DFT results

| crystal | symmetry | case | theory | result |
|---|---|---|---|---|
| In2AlN3 | - | (100) film, about 10 Å thick (on the ordered crystal's own axes), with Sb for the outermost In | HSE06@PBE | theoretical electronic band gap 2.7 eV |
| SrAl2Si2 | P-3m1 | germanium-on-aluminum substitution (Ge_{Al}), 1 in 12 | PBEsol | lattice constant a 4.191 Å; unit-cell parameter c 7.279 Å; mean dopant–neighbour distance over the 4 closest atoms 2.511 Å; volume change per atom -0.084 % |